Computed values

At the rev-vdW-DF2 level, the decomposition of chemisorbed or physisorbed Al(CH₃)Cl₂ to surface-bound Al(CH₃)Cl and Cl on Al/Co-terminated CoAl(110) (remark: the saddle is mainly another motion than the bond's breaking) shows a transition-state Al–Cl bond length for the bond being broken of 2.34 Å, a magnitude of the TS imaginary frequency with the slab atoms held fixed of 11 cm-1, a transition-state net Bader charge of the adsorbate of -0.10 e and a zero-point energy correction to the forward activation energy of -0.01 eV.
At the HSE06-D3(BJ)//r2SCAN+rVV10 level, the etch step *Ti + *OH + HF(g) + H2O(g) → *Ti-F + H2O(g) + H2O(g) (HF turning OH into H2O, with H2O as the proton's relay) on hydroxylated anatase TiO₂(001) with 4.7 terminal OH/nm² (surface unit cell of 1.28 nm²) (remark: not checked against measurements) shows a total binding energy of the two co-adsorbed molecules before reaction (negative if bound) of -1.46 eV.
According to r2SCAN, an O atom (bonded to 1 In and 2 Ga; to 1 In, 2 Ga and 1 Zn without the defect; 3.49 Å from the defect) at an O vacancy (charge +2; the missing O was bonded to 2 In and 1 Ga; nearest metals In at 2.5 Å, Ga at 3.0 Å, In at 3.0 Å, Zn at 3.1 Å and In at 3.3 Å) in amorphous InGaZnO4 of low density (5.53 g/cm³) (remark: such values missed their lab check; a learned potential made the glass) has a C_Q(¹⁷O) of 3.69 MHz and a quadrupole asymmetry parameter η of 0.89.
According to r2SCAN+rVV10//rev-vdW-DF2, NH₂ overlayer on TiN(100) with both N and Ti exposed (1.07 nm² surface supercell) (remark: not checked against measurements) has a mean formation energy per adsorbate at 12.1 per nm², against NH₃(g) and H₂(g) of -0.38 eV.
At the harmonic transition-state theory on RPBE//rev-vdW-DF2 level, the TiSi(210) surface reaction Ti(CH₃)₂* → Ti(CH₂)(CH₃)* + H* (Si-terminated slab, cell edges b < c < a) shows a log₁₀ of the forward rate constant kf (s⁻¹) at 200 °C of 2.5, a log₁₀ of the forward rate constant kf (s⁻¹) at 300 °C of 4.3, a log₁₀ of the forward rate constant kf (s⁻¹) at 400 °C of 5.7 and a common logarithm of the rate constant of the back reaction in s⁻¹ per site, at 300 °C and unit coverages of 9.7.
At the a collision-limit estimate on r2SCAN-D4//PBE0-D3(BJ) with Lindemann falloff level, the gas-phase reaction Pt(MeCp)(CH3)3 → Pt(MeCp)(CH3)2 + CH3 (remark: not checked against measurements) shows an upper bound on the rate constant as log10(k/s⁻¹), 300 °C, 100 Pa N₂ of 0.7.
According to r2SCAN, the 11 O atoms (those within 4 Å of the defect) at interstitial H (charge -1; as H on metal; nearest metals In at 1.8 Å, In at 2.0 Å, Ga at 3.2 Å, In at 3.3 Å and Zn at 3.5 Å) in amorphous In-Ga-Zn-O (In:Ga:Zn = 10:1:1) (remark: not checked against measurements; a learned potential made the glass; usually not the lowest form at this charge; without the cell's charged background, about 0.2 eV higher per unit of positive charge) has an average O 1s XPS binding-energy shift (initial-state approximation, referenced to the same atoms without the defect) of -0.17 eV.
At the r2SCAN+rVV10 level, bis(ethylcyclopentadienyl)ruthenium adsorbed on a full inhibitor layer of ethanol (bound by EtOH → C2H5O* + ½ H2; 4.7 per nm²) on bare (111) face of copper (1.48 nm² surface unit cell) (remark: not checked against measurements) shows a non-dissociative adsorption energy (negative if bound) of -0.58 eV.
According to optB88-vdW//rev-vdW-DF2, atomic O adsorbed on Ir(111) precovered with 1.9 (MeCp) per nm² (1.61 nm² cell) (remark: the same calculation in rev-vdW-DF2 missed its lab check on clean surfaces; the clean surface's cell may differ in width) has a change in E_ads with respect to the pristine surface (positive = less strongly bound) of -0.04 eV.
At the ωB97M-V/SMD//B3LYP-D4 level, the aqueous cleavage of the Si-O bond of Si(OH)3-OSi(OH)3 (a cluster model of SiO2) by water (helped by H2PO4⁻) (3 further explicit waters, etchant at 1 mol/L, associative path) (remark: this method missed its lab check) shows a gas-phase electronic energy term in the Gibbs free energy barrier ΔG‡ at 25 °C of 98.8 kJ/mol, a continuum solvation correction ΔΔG_solv to the free-energy barrier at 25 °C of -30.1 kJ/mol, a ZPE contribution to ΔG‡ at 25 °C of -6.1 kJ/mol, a ΔH_therm contribution to ΔG‡(25 °C) of -3.2 kJ/mol and a -TΔS term in the Gibbs free energy barrier at 25 °C of 7.4 kJ/mol.
At the r2SCAN level, the Σ77 (8-23)[11-2] symmetric tilt grain boundary in bcc W (remark: not checked against measurements) shows a Griffith work of fracture to the crystal's plain, relaxed surfaces of 5.20 J/m^2 and a bulk W_sep on the GB planes of 8.04 J/m^2.
According to a mean-field microkinetic model on RPBE//rev-vdW-DF2 (worse than guessing on published processes), thermally activated atomic layer deposition of NiSi on (111)-oriented, Ni/Si-terminated NiSi via alternating pulses of Ni(tmeda)Cl₂ (first) and SiH₄ (second) (doses: 10 Pa for 2 s then 100 Pa for 10 s, with 5 s purges, tmeda: tetramethylethylenediamine) (remark: this model missed its lab check; growth from the precursor alone may be false; the model has no sink for the precursor's carbon, so any that stays limits growth; no sign that the precursor is stable; some by-products' volatility is assumed; the precursor may be bound too weakly, as this method favours another spin; a dose's limit may be the assumed depth at some temperatures) has an upper temperature limit of the ALD window (scanned from 50 to 400 °C) of 400 °C.
According to r2SCAN+rVV10, vacancy-compensated Cr-doped ZrO₂ (monoclinic, P21/c) with 18.8% Cr on cation sites and 4.69% vacancies on O sites (zero external stress, random alloy modelled by one Zr₂₆Cr₆O₆₁ SQS) has a calculated density of 5.555 g/cm3 and an effective frequency of the polar lattice vibrations of 352 cm-1.
According to r2SCAN+rVV10, a Hf atom (bonded to 4 Cl, and to P of the surface) of intact adsorbed HfCl4 on bare (110) face of InP (θ = 0.68 nm⁻²) has a min. Hf-Cl bond distance of 2.34 Å, a longest Hf–Cl bond length of 2.50 Å, a distance from adsorbate Hf to the bonded surface P atom of 2.53 Å and a height relative to the topmost heavy atom of the surface before adsorption of 1.9 Å.
At the PBE0-D3(BJ)/SMD//B3LYP-D4 level, the aqueous cleavage of the Si-O bond of Si(CH(CH3)2)(OH)2-OSiH3 (a cluster model of a low-k film or a silane's monolayer) by HF2⁻ (3 additional explicit water molecules, 1 M etchant, associative mechanism) (remark: this method missed its lab check; the change with temperature is unreliable) shows a per-bond log10 TST rate (rate in s⁻¹) for 1 M etchant at T = 80 °C of 1.0.
At the r2SCAN level, S substituting for O complexed with N substituting for O in α-quartz silica (charge +1, atom: Si with 3 O at 1.59 to 1.61 Å and 1 S at 2.29 Å, 2.3 Å from the defect) shows a net Bader charge on Si in the ground state of 3.09 e and a Si Bader charge variation ΔQ with respect to the perfect lattice of -0.14 e.